Formula	Space group	System	Method	Remark	Result	measured
TiZr3Nb2N6	P-6m2	-	PET-MAD-S 1.6 (machine-learned potential)	-	C44 154.0 GPa; Poisson's ratio (Hill) 0.206; longitudinal sound speed in the polycrystalline material 8.062 km/s; shear sound speed (polycrystalline) 4.907 km/s; Debye temperature from elastic constants 722.5 K	-
YScRuAg	P4mm	-	r2SCAN meta-GGA	-	electron-phonon resistivity at 300 K 14.9 μΩ·cm	-
Y2Zn6Sn	P-3m1	-	GGA-PBEsol	-	calculated band-gap energy 0.00 eV	-
Pt	-	-	GW (G₀W₀@PBEsol)	-	calculated band-gap energy 0.00 eV	band gap 0 eV (a metal, no gap)
Ti2Ir	I4/mmm	-	GGA-PBEsol	-	V/N 14.9 Å³ per atom	-
Ba2CuAu	P63/mmc	+0.75% uniaxial strain along [1-100]	r2SCAN meta-GGA	without LO-TO splitting	highest-frequency Γ mode without LO–TO splitting 132 1/cm	-
Ir7In	Fm-3m	-	TM	-	calculated band-gap energy 0.00 eV	-
LaRuAs2	R-3m	-	PET-MAD-S 1.6 (machine-learned potential)	-	V/N 20.4 Å³ per atom	-
ordered Hf0.5Zr0.5N	R-3m	-	r2SCAN meta-GGA	-	in-plane ρλ product 7.286 10⁻¹⁶ Ω m²; (ρλ)_c 9.088 10⁻¹⁶ Ω m²; energy difference ΔE with respect to the P63/mmc phase 48.75 meV/atom	-
LiYSSe	R3m	-	DFT-LDA	-	frequency of the lowest Γ-point optical mode (negative values denote imaginary frequencies) 139.4 1/cm; orientationally averaged electronic relative permittivity ε_r,∞ 6.973; zero-frequency electronic refractive index (directional average) 2.641; birefringence n_∥ − n_⊥ relative to the optic axis -0.241	-
CdHgSeTe	Pm	+1.6% uniaxial strain along [001], other dimensions held	r2SCAN+SOC	-	calculated band-gap energy 0.00 eV	-
TaNb3AsSb3	Pmm2	-	HISS+SOC	-	calculated band-gap energy 0.00 eV	-